compound & space group & functional & static permittivity \\
\hline
rutile MnF2 & P42/mnm & GGA-PBE & 9 \\